When cubic silver bromide (100) on top of monoclinic Ba2ZnO3(001) is calculated with r²SCAN+rVV10, the ideal work of separation is 0.896 J/m², the shortest distance across the interface is 2.26 Å and the interface dipole potential is 1.91 eV.
When γ-Sr2GeSe4(100) on top of silicon carbide (110) (F-43m) is calculated with r²SCAN+rVV10, the ideal work of separation is 0.779 J/m², the shortest distance across the interface is 2.33 Å and the interface dipole potential is -1.66 eV.
We ran r²SCAN+rVV10 on Fm-3m Ag(111) on F-43m BeS(100), fit 2 (remark: this method failed a lab check: work of separation) and found that its ideal work of separation is 0.890 J/m².
We ran r²SCAN+rVV10 on trigonal magnesium chloride (0001) on top of hexagonal scandium oxysulfide (0001) and found that its ideal work of separation is 0.313 J/m², its shortest distance across the interface is 3.25 Å and its interface dipole potential is -0.543 eV.